formula & case & method & remark & Arrhenius activation energy of molecular desorption (250 °C) [eV] & log10 of the rate constant of molecular desorption in s⁻¹ (150 °C) & log10 of the rate constant of molecular desorption in s⁻¹ (250 °C) \\
\hline
amorphous Si3N4, surface groups: 4.3 NH2/nm² + 4.3 NH/nm² & tricarbonyl(trimethylenemethane)ruthenium adsorbed on a full inhibitor layer of HCOOH (bound by HCOOH + NH2* → CHO2* + NH3; 4.3 per nm²), lateral cell area: 1.16 nm² & transition-state theory on HSE06-D3(BJ)//r2SCAN+rVV10 & not checked against measurements; one patch of a glass that a learned potential made; the slab has a lower form; with estimated vibrations & 0.54 & 11.1 & 12.4 \\